Simulation summary

Compound, Space group, System, Functional, Remark, Result, observed
tetragonal CrCu2GeSe4, I-42m, -3% isotropic strain within the (001) plane, CHGNet 0.3.0 (machine-learned potential), -, volume 22 Å³ per atom, -
tetragonal GaAgTe2, I4/mcm, -, PBEsol, -, energy of formation 0.0 eV per atom, "GaAgTe2 (I-42d): formation enthalpy -119.6 kJ/mol, or -0.3099 eV/atom (298 K, EMF)"
cubic GaCoRuTa, F-43m, -1% isotropic strain within the (111) plane, HSE06, -, density of states within about 0.2 eV of the Fermi level 0.241 states/eV per atom; spin polarisation near the Fermi level 99.79 %; largest spin moment on one atom 1.469 μB, -
tetragonal Ag3Co4, I4/mmm, -, PBEsol, -, density of states within about 0.2 eV of the Fermi level 0.752 states/eV per atom; spin polarisation near the Fermi level -59.77 %; largest spin moment on one atom 1.649 μB, -
LaCu2Ga2, P4/nmm, -, PET-OMat-S (machine-learned potential), -, shear modulus (Hill average) 22.54 GPa; Young's modulus (Hill average) 61.97 GPa; elastic constant C11 136.8 GPa; elastic constant C12 39.91 GPa; elastic constant C13 70.97 GPa; elastic constant C33 104.4 GPa, -
tetragonal BiLa4SbS4, P4/mmm, -, PBEsol, -, density of states within about 0.2 eV of the Fermi level 0.741 states/eV per atom, -
NbTiMoS6, P3m1, -1% biaxial strain in the (0001) plane, GFN1-xTB (tight binding), doubtful: it relaxed to a cell whose proportions differ from the given one's by over 8%, volume 16 Å³ per atom, -
tetragonal Pd18Ta2InCd3, I4mm, -, r2SCAN, -, energy of formation -0.4 eV per atom, -